Simulation summary

Task: estimate the HSE06 result for Fe7Co2Al3 (space group No. 71) (Immm ordered phase, 67% dissimilar pairs) (remark: doubtful: it includes the strain energy of another functional's geometry).
Answer: formation energy from the elements -0.1 eV/atom

Q: What does PBEsol give for Cr2NbVO8 (space group Pmmm)?
A: The formation energy from the elements is -2.3 eV/atom.

Q: What does PET-OMAD-S (machine-learned potential) give for Mo2VSi2 (space group No. 127)?
A: The formation energy from the elements is -0.4 eV/atom.

Q: What does r²SCAN+D3(BJ) give for C11H15AuCl2N2O2 (space group No. 1)?
A: The formation energy from the elements is -0.3 eV/atom.

Task: estimate the r²SCAN+rVV10 result for Ag6Cu2Zn (space group No. 69).
Answer: formation energy from the elements 0.0 eV/atom

Task: estimate the HSE06 result for YCu2Sb (space group No. 194) (remark: doubtful: it includes the strain energy of another functional's geometry).
Answer: formation energy from the elements -0.6 eV/atom

Task: estimate the PBEsol result for Cd3Sn2S3Te2 (space group No. 160).
Answer: formation energy from the elements -0.4 eV/atom

Q: What does r²SCAN+rVV10 give for YNbIr2Sb2 (space group No. 31) (remark: doubtful: it includes the strain energy of another functional's geometry)?
A: The formation energy from the elements is -0.9 eV/atom.